First-principles data

Compound & Case & Theory & Remark & Result \\
\hline
unsupported ultrathin film of rutile-phase GeO2 (P42/mnm) consisting of 6 cation planes parallel to (101) & 2×1 surface unit cell, area 46 Å², HF adsorbed on both sides, 5 on each & r²SCAN+rVV10 & not checked against measurements; some molecules are loosely bound and turn easily; sensitive to the arrangement of H; the k-mesh can miss a band edge & ionisation energy (face with the higher vacuum level) 8.21 eV; ionisation energy (face with the lower vacuum level) 7.70 eV; electron affinity (face with the higher vacuum level) 5.32 eV; electron affinity (face with the lower vacuum level) 4.80 eV; computed band gap (counting any surface states) 2.9 eV \\
freestanding HfO2 membrane with (112) faces and 8 cation layers, derived from the tetragonal P42/nmc polymorph & hkl in the 3.6 × 3.6 × 5.2 Å cell setting, O → 2 F substitution at a coverage of 3 per 36 Å² on each surface & r²SCAN+rVV10 & the same calculation in HSE06 missed its lab check; it may have no barrier to the lower form; only metastable; the k-mesh can miss a band edge & ionisation energy (from the bulk band edge, face with the higher vacuum level) 10.11 eV; ionisation energy (from the bulk band edge, face with the lower vacuum level) 10.05 eV \\